Simulation summary

* Ta2Co3Ni2 (C2/m): r²SCAN Js 0.39 T, spin polarization ratio at the Fermi level -33 %
* Na3MnPu3S8 (R-3m): r²SCAN Js 0.59 T, spin polarization ratio at the Fermi level 100 %
* Sc2CrZrS6 (R3): r²SCAN Js 0.23 T, spin polarization ratio at the Fermi level 100 %
* Cs3UF7 (Cm): r2SCAN+U Js 0.089 T
* Rb3PbPu3S8 (R-3m): r2SCAN+rVV10 Js 0.34 T, spin polarization ratio at the Fermi level 100 %
* Ba4Sb2N (I4/mmm): r2SCAN+rVV10 Js 0.034 T, spin polarization ratio at the Fermi level -24 %
* Ca5PuTe6 (C2/m): r2SCAN+rVV10 Js 0.18 T, spin polarization ratio at the Fermi level 79 %
* C14H12CuN4O4 (P21/c): r2SCAN+rVV10 Js 0.035 T
* URu2Zn20 (Fd-3m): r²SCAN Js 0.075 T, spin polarization ratio at the Fermi level 24 %
* A15 Fe (Pm-3n): r²SCAN Js 2.61 T, spin polarization ratio at the Fermi level -71 %; vs experiment: Fe (bcc, Im-3m): saturation magnetisation = 2.14 T (0 K)
* CuIr2O6 (P321): r2SCAN+U Js 0.30 T, spin polarization ratio at the Fermi level 27 %
* RbTl2UI6 (R3): r2SCAN+U Js 0.069 T
* Fe3Ga (Pm-3n): r²SCAN Js 1.79 T, spin polarization ratio at the Fermi level -29 %
* GdCo2B2 (I4/mmm): r²SCAN Js 1.37 T, spin polarization ratio at the Fermi level 7 %; vs experiment: saturation moment per atom = 1.4 μB (single crystal)
* LaBiRu2O7 (Imma): r²SCAN Js 0.003 T, spin polarization ratio at the Fermi level -1 %
* Hf3MnFe8 (R3m): r²SCAN Js 1.32 T, spin polarization ratio at the Fermi level 5 %